Simulation summary

formula & space group & theory & remark & result & lab value \\
\hline
Nd4InSbS9 & P43212 & DFT-PBE & - & energy of formation -1.5 eV/atom & - \\
NaB3O5 & P21/c & PBE0 & - & energy of formation -2.5 eV/atom & formation enthalpy = -2299.1 kJ/mol (monoclinic, 298 K) \\
Cr2O3 & R-3c & DFT-PBE & without LO-TO splitting & top optical phonon 616 cm-1 & - \\
cubic ordered Ba$_{0.5}$Sr$_{0.5}$TiO$_{3}$ & Fm-3m & optB88-vdW & - & energy of formation -3.4 eV/atom & - \\